Calculated properties

[r2SCAN] Sc2HfS4 (space group Cmmm): elongation of the equilibrium crystal shape = 1, equilibrium crystal shape (ECS) flatness = 1, proportion of the equilibrium particle surface occupied by the dominant facet type = 64 %, weighted surface energy γ̄ (Wulff shape) = 0.582 J m⁻², 5 nm particle formation energy = -1.947 eV/atom, sphericity of the equilibrium crystal shape = 0.82
[r²SCAN+rVV10] Bi₅Se₈ (space group F4̄3m): formation energy from the elements = -0.31 eV/atom